| Formula | Space group | Case | Method | Remark | Result |
|---|---|---|---|---|---|
| rhombohedral SnInSb | R3m | (112̄0) facet, 4.2 Å film | HSE06 hybrid DFT | doubtful: it includes the strain energy of another functional's geometry | surface energy 0.36 J/m² |
| tetragonal NiPt₂Fe | P4/mmm | - | BEEF-vdW | - | density of states within about 0.4 eV of the Fermi level 0.939 states/eV per atom; spin polarisation near the Fermi level -57.43 %; largest spin moment on one atom 3.154 μB |
| orthorhombic VSr₃N₃ | Cmcm | neutral Sr monovacancy (v_Sr) (site 1 of 2), 28-atom cell | GAM | - | calculated gap between filled and empty levels 0.000 eV |
| Ti6Bi2N | P-3m1 | neutral H interstitial, 27-atom cell, from the pure elements | r2SCAN meta-GGA | - | formation energy -0.79 eV |